DFT results

Q: What does r2SCAN give for CuHg2InSe4 (#121)?
A: The lowest optical phonon at the zone centre (negative if imaginary) is 30.82 cm⁻¹.